Simulation summary

| crystal | symmetry | method | bulk modulus [GPa] |
|---|---|---|---|
| HfAg | P21/m | MACE-MPA-0 (machine-learned potential) | 91 |
| AgAs₂LiSr₂ | P6̄m2 | DFT (PBEsol) | 50 |
| F₆HgMgNa₂ | R3 | DFT-LDA | 69 |
| CuPtTi | P6̄m2 | HSE06 hybrid DFT | 188 |
| In₇Ni₄Sn | P4̄3m | DFT (PBEsol) | 93 |
| HgSe₂Zn | Cm | PET-MAD-S 1.6 (machine-learned potential) | 53 |
| HfRuTiZn | I4/mmm | HISS | 171 |
| Ti2W | I4/mmm | PET-OMAD-S (machine-learned potential) | 133 |
| AlMnMo | I4mm | MACE-MPA-0 (machine-learned potential) | 195 |
| BiHf₂Nb | P4/mmm | PET-OMat-S (machine-learned potential) | 113 |
| MgPd₂Ti | Fm3̄m | DFT (PBEsol) | 141 |
| Rb2SnHg2Te4 | C2/m | DFT (PBEsol) | 21 |